First-principles data

At the PBEsol ΔSCF on r2SCAN+rVV10 geometries level, a surface Ni atom (bonded to 4 Si, and to As of the adsorbate; 0.1 Å above the adsorbate-free surface's top heavy atom) beside reacted AsH3 (split into AsH (on Ni and Si) and 2 × H (on Si)) on bare NiSi (010) substrate (Pnma axes, b < a, c) (adsorbed at an areal density of 0.89/nm²) (remark: its lab check passed, but had no case like this; the thin slab distorts; the surface is metastable, as it has a lower form; other products may be lower) shows a core-level Ni 2p3/2 binding-energy shift (relative to the substrate's own line) of -0.63 eV.